DFT results

chalcopyrite Ga0.5Al0.5N(110), top layer GaAlN2, then GaAlN2, from the bulk band edges / HSE06 hybrid DFT / ionization potential 6.71 eV